As2GaIn4Sb3 (Cm, no. 8), neutral point defect V_In (next to 1 As and 3 Sb), periodic cell with 30 atoms / HSEsol (remark: doubtful) / net spin moment of the cell 0.969 μB
AlLiO2 (P3m1, no. 156), point defect Pb_Al, 1/9 substitution / DFT (PBEsol) / net spin moment of the cell 1 μB / largest spin moment on one atom 0.170 μB
InAlS3 (R3c), Pb substituting for In, 1 in 6 / DFT (PBEsol) (remark: doubtful) / net spin moment of the cell 0.114 μB / largest spin moment on one atom 0.016 μB
C (Fmmm, no. 69), point defect O_C, 1/48 substitution / rVV10 (remark: doubtful) / net spin moment of the cell 0.219 μB / largest spin moment on one atom 0.022 μB
GeO6Si2 (C2, no. 5), point defect Al_Si, 25% Al doping / DFT (r2SCAN) / net spin moment of the cell 1 μB / largest spin moment on one atom 0.232 μB
Mo4S5Se3 (P3m1, no. 156), point defect Bi_Mo (site 1 of 4), 1/12 substitution / vdW-DF (remark: doubtful) / net spin moment of the cell 0.478 μB / largest spin moment on one atom 0.198 μB
w-BN, neutral point defect V_B, +1.5% biaxial strain in the (0001) plane, 48-atom supercell / DFT (PBE) / net spin moment of the cell 3 μB / largest spin moment on one atom 0.362 μB
AgBiMo2O8 (I-4), Pb substituting for Ag, 1 in 4 / DFT (r2SCAN) (remark: doubtful) / net spin moment of the cell 1 μB